Simulation summary

harmonic transition-state theory on rev-vdW-DF2 gives the bond scission of adsorbed CH₃N(CH₂)CH₂CN(CH₃)CH₃ that gives CH₃N(CH)CH₂CN(CH₃)CH₃* and H* on nickel (111) (remark: this method missed its lab check on barriers) a log10 of the forward rate constant in s⁻¹ (200 °C) of 7.7, a log10 of the forward rate constant in s⁻¹ (300 °C) of 8.7, a log10 of the forward rate constant in s⁻¹ (400 °C) of 9.3 and a log10 of the backward rate constant in s⁻¹ (300 °C, per site at unit coverages) of 8.0. LAK on r2SCAN geometries predicts that an O atom (bonded to 2 Ga and 1 Zn; 3.73 Å from the defect) at interstitial H (charge +1; as a hydroxyl; nearest metals Ga at 2.4 Å, Ga at 2.7 Å, In at 2.7 Å, Zn at 2.8 Å and Ga at 2.9 Å) in In-Ga-Zn oxide (amorphous, 2:3:1 metal atomic ratio) (remark: such values missed their lab check; a learned potential made the glass) has a quadrupole coupling C_Q of ¹⁷O of 4.64 MHz. r2SCAN+rVV10 gives a free-standing (101) film of 8 cation layers cut from polar orthorhombic (Pca21) HfO2 (polar axis c, with 1 NH3 taken up on each face per 36 Å² cell) (remark: not checked against measurements; it may have no barrier to the lower form; only metastable) a mean cation Bader charge in cation layer 7 (counted from the polarization's positive face) of 2.65 e and a mean cation Bader charge in cation layer 8 (counted from the polarization's positive face) of 2.61 e. transition-state theory on r2SCAN+rVV10 gives the reaction HfCp(NMe2)3 → Hf(C5H5)(NMe2)2* + NMe2* (HfCp(NMe2)3 = (cyclopentadienyl)tris(dimethylamido)hafnium) at a full inhibitor layer of ethanol (bound by EtOH → C2H5O* + ½ H2; 6.7 per nm²) on bare W(110) (1.48 nm² cell, gas at 10 Pa) (remark: not checked against measurements; from a constrained structure, not a true saddle; the inhibitors move aside, over an unknown barrier; with estimated vibrations) a log10 of the prefactor of the reaction from the adsorbed state in s⁻¹ (250 °C) of 8.2 and a log10 of the rate constant of the reaction from the adsorbed state in s⁻¹ (250 °C) of -40.7.